| formula | symmetry | case | functional | computed E$_{gap}$ [eV] | observed |
|---|---|---|---|---|---|
| wurtzite mercury telluride | P6$_{3}$mc, no. 186 | (11$\bar{2}$0) facet, 11.5 Å film | HSE06 | 1.22 | bulk HgTe (zincblende, F-43m): band gap 0.0 eV (298 K, zero-gap, direct) |